Computed values

1. Cs$_{2}$H$_{2}$Te (space group No. 15): DFT-r2SCAN VRH shear modulus G 2.61 GPa, Hill Young's modulus E$_{H}$ 7.25 GPa, ν (Hill average) 0.391, polycrystalline longitudinal sound velocity 1.989 km/s, polycrystalline transverse sound velocity 0.842 km/s
2. PbNi$_{7}$ (space group No. 187): SevenNet-0 (machine-learned potential) VRH shear modulus G 48.10 GPa, Hill Young's modulus E$_{H}$ 130.8 GPa, elastic constant C$_{11}$ 195.3 GPa, elastic constant C$_{12}$ 122.0 GPa, elastic constant C$_{13}$ 119.8 GPa, elastic constant C$_{33}$ 310.8 GPa
3. Al$_{6}$IrSm (space group No. 123): SevenNet-0 (machine-learned potential) (remark: not the ground state) VRH shear modulus G 24.00 GPa, Hill Young's modulus E$_{H}$ 66.35 GPa, elastic constant C$_{11}$ 135.4 GPa, elastic constant C$_{12}$ 67.67 GPa, elastic constant C$_{13}$ 78.96 GPa, elastic constant C$_{33}$ 124.0 GPa
4. Fe2Co5 (space group R-3m): SevenNet-0 (machine-learned potential) VRH shear modulus G 97.24 GPa, Hill Young's modulus E$_{H}$ 253.9 GPa, elastic constant C$_{11}$ 367.7 GPa, elastic constant C$_{12}$ 153.3 GPa, elastic constant C$_{13}$ 118.3 GPa, elastic constant C$_{33}$ 444.2 GPa
5. ZnCu$_{2}$Ag$_{2}$ (space group No. 166): PET-OMat-S (machine-learned potential) VRH shear modulus G 26.52 GPa, Hill Young's modulus E$_{H}$ 73.38 GPa, elastic constant C$_{11}$ 154.1 GPa, elastic constant C$_{12}$ 84.18 GPa, elastic constant C$_{13}$ 75.85 GPa, elastic constant C$_{33}$ 166.4 GPa
6. Ba$_{4}$AsI$_{5}$ (space group No. 71): DFT-PBEsol VRH shear modulus G 8.78 GPa, Hill Young's modulus E$_{H}$ 22.48 GPa, ν (Hill average) 0.280, polycrystalline longitudinal sound velocity 2.477 km/s, polycrystalline transverse sound velocity 1.370 km/s
7. SrPbMgH6 (space group P3m1), on the lattice of BaSrMgH6: N12 VRH shear modulus G 22.79 GPa, Hill Young's modulus E$_{H}$ 50.70 GPa, elastic constant C$_{11}$ 57.67 GPa, elastic constant C$_{12}$ 5.25 GPa, elastic constant C$_{13}$ 6.35 GPa
8. FeB$_{2}$ (space group No. 191): SevenNet-0 (machine-learned potential) VRH shear modulus G 13.05 GPa, Hill Young's modulus E$_{H}$ 38.45 GPa, elastic constant C$_{11}$ 347.1 GPa, elastic constant C$_{12}$ 344.7 GPa, elastic constant C$_{13}$ 197.9 GPa, elastic constant C$_{33}$ 229.1 GPa
9. WNb$_{5}$Si$_{4}$ (space group No. 123): PET-OMat-S (machine-learned potential) VRH shear modulus G 23.89 GPa, Hill Young's modulus E$_{H}$ 68.55 GPa, elastic constant C$_{11}$ 227.5 GPa, elastic constant C$_{12}$ 168.7 GPa, elastic constant C$_{13}$ 124.2 GPa, elastic constant C$_{33}$ 287.4 GPa
10. Ag$_{6}$TeO$_{6}$ (space group No. 148): SevenNet-0 (machine-learned potential) (remark: doubtful: it relaxed to a cell whose proportions differ from the given one's by over 8%) VRH shear modulus G 10.79 GPa, Hill Young's modulus E$_{H}$ 29.94 GPa, elastic constant C$_{11}$ 63.29 GPa, elastic constant C$_{12}$ 31.47 GPa, elastic constant C$_{13}$ 40.79 GPa, elastic constant C$_{33}$ 47.68 GPa
11. TaNbGe (space group No. 129): PET-OMat-S (machine-learned potential) VRH shear modulus G 45.81 GPa, Hill Young's modulus E$_{H}$ 126.2 GPa, elastic constant C$_{11}$ 218.2 GPa, elastic constant C$_{12}$ 203.4 GPa, elastic constant C$_{13}$ 91.88 GPa, elastic constant C$_{33}$ 335.1 GPa
12. ordered Cd$_{0.4}$Hg$_{0.6}$Te (space group No. 119): PET-OMat-S (machine-learned potential) VRH shear modulus G 14.03 GPa, Hill Young's modulus E$_{H}$ 36.88 GPa, elastic constant C$_{11}$ 56.47 GPa, elastic constant C$_{12}$ 15.71 GPa, elastic constant C$_{13}$ 27.51 GPa, elastic constant C$_{33}$ 43.68 GPa
13. Fe$_{7}$TaZr (space group No. 8): MACE-MPA-0 (machine-learned potential) VRH shear modulus G 68.36 GPa, Hill Young's modulus E$_{H}$ 181.0 GPa, ν (Hill average) 0.324, polycrystalline longitudinal sound velocity 5.339 km/s, polycrystalline transverse sound velocity 2.726 km/s, Debye temperature from elastic constants 383.8 K
14. Pb$_{5}$C$_{2}$Ge$_{3}$ (space group No. 160): PET-OMAD-S (machine-learned potential) VRH shear modulus G 17.29 GPa, Hill Young's modulus E$_{H}$ 46.44 GPa, elastic constant C$_{11}$ 70.68 GPa, elastic constant C$_{12}$ 36.02 GPa, elastic constant C$_{13}$ 35.69 GPa, elastic constant C$_{33}$ 90.05 GPa
15. PbSr$_{5}$Se$_{6}$ (space group No. 162): PET-MAD-S 1.6 (machine-learned potential) VRH shear modulus G 24.61 GPa, Hill Young's modulus E$_{H}$ 62.36 GPa, elastic constant C$_{11}$ 69.89 GPa, elastic constant C$_{12}$ 33.11 GPa, elastic constant C$_{13}$ 25.59 GPa, elastic constant C$_{33}$ 95.25 GPa
16. RhLiRbF$_{6}$ (space group No. 149): DFT-PBEsol VRH shear modulus G 11.26 GPa, Hill Young's modulus E$_{H}$ 29.63 GPa, elastic constant C$_{11}$ 42.15 GPa, elastic constant C$_{12}$ 20.00 GPa, elastic constant C$_{13}$ 18.35 GPa, elastic constant C$_{33}$ 43.88 GPa